DFT results

Calculations on an ordered alloy with tungsten at a site fraction x = 1/16 on the copper sublattice of copper (Fm3̄m) (neutral Cu15W cell of symmetry Im-3m, in tension along [110], other stresses relaxed) with r²SCAN yield a d(Cu–Cu) (most elongated Cu–Cu bond, tensile strain ε = 0%) of 2.530 angstrom, a d(Cu–Cu) (most elongated Cu–Cu bond, tensile strain ε = 1%) of 2.562 angstrom, a d(Cu–Cu) (most elongated Cu–Cu bond, tensile strain ε = 2.5%) of 2.610 angstrom, a d(Cu–Cu) (most elongated Cu–Cu bond, tensile strain ε = 5%) of 2.692 angstrom, a d(Cu–Cu) (most elongated Cu–Cu bond, tensile strain ε = 6.2%) of 2.733 angstrom and a d(Cu–Cu) (most elongated Cu–Cu bond, tensile strain ε = 6.9%) of 2.754 angstrom.